Calculated properties

According to PBE, trigonal In$_3$PAs$_2$ (P3m1) has an energy of formation of -0.25 eV per atom.

At the r2SCAN level, monoclinic HfNiSi$_4$ (P2/c) (remark: doubtful: it includes the strain energy of another functional's geometry) shows an energy of formation of -0.18 eV per atom.